{"formula": "Ge1 N8 Si5", "sg": "R-3m", "case": "neutral silicon vacancy (V_Si) (6-fold site), cell size N_atoms = 28", "xc": "DFT-r2SCAN", "net spin magnetic moment per cell [μ_B]": 3.994, "largest atomic spin magnetic moment [μ_B]": 0.485}
{"formula": "Be4 Cd1 S1 Se4", "sg": "Imm2", "case": "neutral beryllium vacancy (V_Be) (next to 4 Se), cell size N_atoms = 30", "xc": "PBE+D3(BJ)", "remark": "doubtful: the moment doesn't fit the electron count, so bands are partly filled on this k-mesh", "net spin magnetic moment per cell [μ_B]": 0.522, "largest atomic spin magnetic moment [μ_B]": 0.115}
{"formula": "Ge2 Hf2 Ni1 Pt1", "sg": "P-4m2", "case": "neutral platinum-on-hafnium antisite (Pt_Hf), cell size N_atoms = 24", "xc": "DFT-r2SCAN", "net spin magnetic moment per cell [μ_B]": 0.001, "largest atomic spin magnetic moment [μ_B]": 0.000}
{"formula": "Ga3 In1 Se4", "case": "substitutional zinc on the indium site (Zn_In) in a sheet, 1-in-4 replacement", "xc": "DFT-r2SCAN", "net spin magnetic moment per cell [μ_B]": 1, "largest atomic spin magnetic moment [μ_B]": 0.103}